DFT results

| formula | symmetry | functional | calculated band gap [eV] | measured |
|---|---|---|---|---|
| tetragonal LiGa3 | P42/mnm, No. 136 | r2SCAN | 0.00 | - |
| Zn2AuInTe4 | Pc | r2SCAN+rVV10 | 0.65 | - |
| tetragonal Rb4SnO4 | P-421c, No. 114 | r2SCAN | 3.04 | - |
| orthorhombic ZrGeO4 | Cmmm, No. 65 | HSE06 | 3.13 | - |
| cubic RhPS | P213, No. 198 | HSE06 | 2.25 | - |
| tetragonal Sr11Bi4Sb6 | I4/mmm, No. 139 | HSE06 | 0.00 | - |
| CsIr3Te8 | P-1 | HSE06 | 0.44 | - |
| orthorhombic K5InSe4 | Pmn21, No. 31 | r2SCAN+rVV10 | 2.38 | - |
| tetragonal Sr3SiO5 | P4/ncc, No. 130 | HSE06 | 5.56 | - |
| hexagonal LiMgB3C3 | P6322, No. 182 | r2SCAN | 1.11 | - |
| Ba9Bi4C6H6Te4I5F17 | P3 | HSE06 | 1.74 | - |
| trigonal Ta2AgB3 | P-3m1, No. 164 | r2SCAN+rVV10 | 0.00 | - |
| triclinic N2S4O2 | P-1, No. 2 | HSE06 | 2.87 | - |
| Li2Fe4B5 | Fmmm | PBEsol | 0.00 | - |
| orthorhombic Rb3Au4 | Cmcm, No. 63 | r2SCAN+rVV10 | 0.00 | - |
| monoclinic Rb3Y2ScSe3S3 | Cm, No. 8 | HSE06 | 2.83 | - |
| ZnSe | - | DD-r2SCANH with spin-orbit coupling | 2.68 | band gap 2.67 eV (cubic, 300 K) |
| Li4Tl(CN2)2(NH2) | Cmm2 | r2SCAN+rVV10 | 2.33 | - |
| rhombohedral La3ScO6 | R-3, No. 148 | HSE06 | 5.63 | - |
| orthorhombic BiScS3 | Pnma, No. 62 | r2SCANh | 2.45 | - |
| cubic Na2Ba6Pd | Fm-3m, No. 225 | optB86b-vdW | 0.00 | - |
| CsGaSb3As | Pnma | HSE06 | 1.01 | - |
| rhombohedral Y4SiSe3 | R-3m, No. 166 | PBEsol | 0.00 | - |
| AlTa3O3N4 | Amm2 | r2SCAN | 1.83 | - |